Within RPBE//rev-vdW-DF2, the reaction CH3CH2I* → C2H5* + I* on Rh(111) precovered with 1.9 (EtCp) per nm² (1.57 nm² cell) (remark: the clean surface's cell may differ in width) is found to have a transition-state destabilisation relative to the clean surface, both energies referenced to the gas (positive = less stable) of 0.04 eV.